First-principles data

tetragonal Mg<sub>2</sub>RuPt<sub>9</sub> [P4/mmm], neutral B interstitial (B<sub>i</sub>), relative to the pure elements, supercell of 24 atoms | PBEsol (remark: doubtful) | E<sub>form</sub> 0.18 eV
alpha-ferrous sulphate, neutral Fe vacancy (V<sub>Fe</sub>), relative to the pure elements, supercell of 36 atoms | r2SCAN+rVV10 (remark: doubtful: it includes the strain energy of another functional's geometry) | E<sub>form</sub> 1.28 eV
CaMg6Zn6 [P6/mmm], neutral Ca-on-Zn antisite, 39-atom cell, from the pure elements | HSE06 (remark: doubtful: it includes the strain energy of another functional's geometry) | E<sub>form</sub> 1.70 eV
cubic VCrMnGe [F-43m], neutral vanadium-on-Ge antisite, relative to the pure elements, supercell of 32 atoms | PET-OMat-S (machine-learned potential) | E<sub>form</sub> -0.04 eV
rhombohedral MgCdZn<sub>5</sub>O<sub>7</sub> [R3m], neutral Cd-on-Zn antisite (Cd<sub>Zn</sub>) (site 3 of 5), relative to the pure elements, supercell of 42 atoms | HSE06 | E<sub>form</sub> 1.21 eV
rhombohedral La<sub>8</sub>SbP<sub>3</sub>Te<sub>4</sub> [R-3m], neutral Sb-on-Te antisite (Sb<sub>Te</sub>) (site 2 of 2), relative to the pure elements, supercell of 32 atoms | PBEsol | E<sub>form</sub> 0.97 eV
tetragonal MgRh<sub>2</sub>In [P4/mmm], neutral In vacancy (V<sub>In</sub>), relative to the pure elements, supercell of 32 atoms | optB88-vdW (remark: doubtful: it includes the strain energy of another functional's geometry) | E<sub>form</sub> 3.32 eV
tetragonal TiCu<sub>2</sub>Al [P4mm], neutral Ti vacancy (V<sub>Ti</sub>) (site 2 of 3), relative to the pure elements, supercell of 48 atoms | PBEsol (remark: doubtful) | E<sub>form</sub> 3.27 eV
trigonal Sn<sub>2</sub>GeSi<sub>9</sub> [P3m1], neutral Si vacancy (V<sub>Si</sub>) (site 3 of 9), relative to the pure elements, supercell of 48 atoms | PET-OMat-S (machine-learned potential) | E<sub>form</sub> 1.67 eV
orthorhombic RhAuCu<sub>14</sub> [Amm2], neutral Au-on-Cu antisite (Au<sub>Cu</sub>) (site 1 of 7), relative to the pure elements, supercell of 48 atoms | r2SCAN+SOC (remark: doubtful: it includes the strain energy of another functional's geometry) | E<sub>form</sub> -0.08 eV
CdHg5S6 [P1], neutral Hg vacancy (site 3 of 3), 24-atom cell, from the pure elements | HSE06+D3(BJ) (remark: doubtful: it includes the strain energy of another functional's geometry) | E<sub>form</sub> 3.37 eV
orthorhombic Zr<sub>2</sub>MoGe<sub>6</sub> [C222], neutral Mo vacancy (V<sub>Mo</sub>), relative to the pure elements, supercell of 36 atoms | LDA (remark: doubtful: it includes the strain energy of another functional's geometry) | E<sub>form</sub> 2.48 eV
orthorhombic PbTi<sub>2</sub>O<sub>5</sub> [Pmmn], neutral O vacancy (V<sub>O</sub>) (2-fold site), relative to the pure elements, supercell of 32 atoms | r²SCAN | E<sub>form</sub> 5.75 eV
monoclinic ordered GeS<sub>0.125</sub>Se<sub>0.25</sub>Te<sub>0.625</sub> [Pm], neutral S-on-Se antisite (S<sub>Se</sub>) (6-fold site), relative to the pure elements, supercell of 32 atoms | r²SCAN | E<sub>form</sub> 0.02 eV
trigonal ordered Hg<sub>0.5</sub>Zn<sub>0.5</sub>Se [P3m1], neutral Hg interstitial (Hg<sub>i</sub>), relative to the pure elements, supercell of 48 atoms | r²SCAN | E<sub>form</sub> 1.29 eV
ScIr2NiB [P4/mmm], neutral Ni-on-Ir antisite, 30-atom cell, from the pure elements | HSE06 (remark: doubtful: it includes the strain energy of another functional's geometry) | E<sub>form</sub> 0.73 eV